Simulation summary

Calculations on the (111) surface of cubic In3GaBi4 (space group P-43m, No. 215) with r2SCAN+rVV10 yield a surface energy of 0.43 J m⁻².

Calculations on the (100) surface of CaMg6MnO8 (space group P4/mmm) with r2SCAN+U yield a surface energy of 0.82 J m⁻².